{"compound": "Mg₈As₄BrCl₃", "space_group": "R3̄m, no. 166", "method": "r2SCAN", "remark": "doubtful: it includes the strain energy of another functional's geometry", "energy of mixing from Mg2AsBr and Mg2AsCl in the R-3m structure [meV/atom]": 2.181}